We ran ωB97M-V/SMD//B3LYP-D4 on the first transition state in the aqueous oxidation of the Ge-H bond of GeH(GeH3)F-H (a cluster model of germanium) by HO2⁻ (3 further explicit waters, etchant at 1 mol/L, multistep oxidation; at this point: Ge-O forms and 2 H transfers) and found that its Wiberg bond index of the Ge–H bond to the leaving group is 0.94, its IAO partial charge of the central Ge is 0.73 e, its IAO atomic charge on the departing H atom is -0.10 e and its Wiberg index for the partially formed Ge-O bond is 0.17.
We ran r²SCAN ΔSCF on r²SCAN+rVV10 geometries on an S atom (bonded to H and C, and to 2 Ru of the surface) of intact adsorbed EtSH on bare Ru(0001) surface (areal coverage of 0.99 per square nanometer) (remark: not checked against measurements; at best metastable, as a reacted form is lower) and found that its core-level S 2p3/2 binding-energy shift (relative to S bonded to H and C in gaseous EtSH, after adding the adsorbate-free surface's work function) is -0.06 eV, its initial-state part of the S 2p3/2 shift (relative to S bonded to H and C in gaseous EtSH, after adding the adsorbate-free surface's work function) is 3.32 eV and its final-state (screening) part of the S 2p3/2 shift (relative to S bonded to H and C in gaseous EtSH, after adding the adsorbate-free surface's work function) is -3.38 eV.
When Be-doped anatase TiO₂ with 1 Be substituting for Ti and 1 oxygen vacancy per 8 formula units (stress-free P1 structure, lowest-energy arrangement identified) is calculated with DD-PBE0 on r²SCAN+rVV10 geometries (remark: not checked against measurements), the theoretical electronic band gap is 4.2 eV.
We ran r²SCAN+rVV10 on AlN (wurtzite), Sc content 25% of cation sites ((0001) film, 0% biaxial strain, one Al₃₆Sc₁₂N₄₈ SQS) and found that its average Born dynamical charge of Al transverse to the c axis is 2.61 e, its mean c-axis Born effective charge of Al is 2.73 e, its average Born dynamical charge of Sc transverse to the c axis is 2.98 e, its mean c-axis Born effective charge of Sc is 3.24 e, its average Born dynamical charge of N transverse to the c axis is -2.70 e and its mean c-axis Born effective charge of N is -2.86 e.
We ran PBE0-D3(BJ) on the gas-phase reaction InCl2(NHiPr) → InHCl2 + HN=CMe2 (remark: not checked against measurements) and found that its molar enthalpy of reaction, Δ_rH_m, at 298 K is 86.8 kJ/mol and its ΔrS(298 K, 1 bar) is 170 J/(mol K).
When Li dissolved interstitially in amorphous silicon nitride SiN:H with 20% H (charge state q = +1, arithmetic mean over cells) is calculated with r2SCAN (remark: the glass is a bond-switching model), the Li Bader charge, initial configuration of migration is 0.90 e, the initial-state total magnetic moment for migration is 0 μ_B, the nearest-neighbor distance of Li in the initial state of migration is 1.97 angstrom and the lattice strain energy of the amorphous network before the migration jump is 0.45 eV.
When an O atom (of a hydroxyl; neighbours In at 2.16 Å (which has 6 O), In at 2.20 Å (5 O), Ga at 2.26 Å (6 O); H at 0.989 Å; 0.99 Å from the defect) at interstitial H (charge +1; as a hydroxyl; nearest metals Ga at 2.3 Å, In at 2.5 Å, In at 2.5 Å, Ga at 2.7 Å and Ga at 2.9 Å) in indium gallium oxide (amorphous, 1 In per 2 Ga) is calculated with HSE06 on r²SCAN geometries (remark: such values missed their lab check; a learned potential made the glass), the ¹⁷O quadrupolar coupling constant C_Q is -5.09 MHz and the ηQ is 0.86.
When the gas-phase reaction PMe2(SiH3) → PMe2 + SiH3 is calculated with r²SCAN-D4//PBE0-D3(BJ), the bond dissociation enthalpy at 298 K is 264.3 kJ/mol.
We ran harmonic transition-state theory on RPBE//rev-vdW-DF2 on the elementary step CCHCHC(C)CHC* + * → CCHCHCCHC* + C* on Ir(111) (remark: the saddle is mainly another motion than the bond's breaking) and found that its log10(k1/s⁻¹), forward step, T = 200 °C is -3.8, its log10(k1/s⁻¹), forward step, T = 300 °C is -0.9, its log10(k1/s⁻¹), forward step, T = 400 °C is 1.2 and its log10 of the reverse rate coefficient in s⁻¹ per surface site at 300 °C, for unit coverages of the reacting species is -1.1.
We ran HSE06 ΔSCF on r²SCAN+rVV10 geometries on a surface N atom (bonded to Si, and to Mo of the adsorbate; accepting an H bond from N; level with the adsorbate-free surface's top heavy atom) beside the adsorbed product of the step N-H* + MoCl5 → N-MoCl4* + HCl on β-Si₃N₄(0001) (6.0 NH₂/nm², 6.0 NH/nm²) (areal coverage of 0.67 per square nanometer) (remark: its lab check passed, but had no case like this; the product may have lower forms) and found that its binding energy Eb of the nitrogen 1s level with respect to the vacuum level of the surface without adsorbates (calibrated to one measured line) is 401.22 eV and its nitrogen 1s core-electron binding energy shift (ΔCEBE) from the same level in the substrate is 0.79 eV.
We ran optB88-vdW//rev-vdW-DF2 on an adlayer of iPr-dad on Ni(111) (1.32 nm² cell, iPr-dad: 1,4-diisopropyl-1,4-diazabutadiene) (remark: not checked against measurements; a forced packing, past saturation) and found that its mean adsorption energy per adsorbate at 3.0 per nm² (negative values mean binding) is -0.97 eV.
We ran B2GP-PLYP-D3(BJ)//ωB97X-D3(BJ) on the gas-phase dissociative ionization e⁻ + Si(iBu)Cl3 → SiCl3 + iBu⁺ (rearranged) + 2 e⁻ (remark: not checked against measurements) and found that its thermodynamic threshold (T = 0 K) is 10.30 eV.